Computed values

crystal & system & method & remark & result \\
\hline
GaN & F in an interstitial position paired with a Ga vacancy, charge -1, spin 1/2, about C1 symmetry, nucleus: F with 1 N at 1.44 Å, part of the defect, 2.51 Å from the atom with the most spin & r²SCAN on HSE06 geometries & - & net spin on the atom (in its Voronoi cell) 0.025 electrons \\
single gas-phase pair of neutral Mo and Ba atoms & minimum-energy electronic state among those found & scalar-relativistic r²SCAN & - & energy of the next electron configuration found above the lowest (1.4 Å apart) 0.04 eV; energy of the next electron configuration found above the lowest (1.5 Å apart) 0.20 eV; energy of the next electron configuration found above the lowest (1.6 Å apart) 0.51 eV; energy of the next electron configuration found above the lowest (1.8 Å apart) 0.69 eV; energy of the next electron configuration found above the lowest (2 Å apart) 0.64 eV; energy of the next electron configuration found above the lowest (2.2 Å apart) 0.12 eV \\
surface decomposition of Ta(C₂H₅)I₄* to Ta(C₂H₄)I₄* + H* on the Al termination of Al₃Ta(110) & - & rev-vdW-DF2 & this method puts whole depositions too far uphill & reaction energy (each species adsorbed separately) 0.45 eV \\
Sc-alloyed layered hexagonal GaN (buckling fixed at zero) with an overall Sc cation fraction of 25% and layer-by-layer dopant filling of contiguous basal planes & unstrained Ga₃₆Sc₁₂N₄₈ supercell & r2SCAN meta-GGA & - & lattice constant a 3.455 Å; lattice constant c 4.482 Å \\